DFT results

Crystal	Space group	System	Method	Conduction band minimum below the vacuum level [eV]
RbAuTe	P6_3/mmc	(11-20) slab, 7.0 Å thick layer	r²SCAN	2.64
Cs2Se	-	(010) film, about 10 Å thick, with Tl for the outermost Cs	DFT-LDA	2.75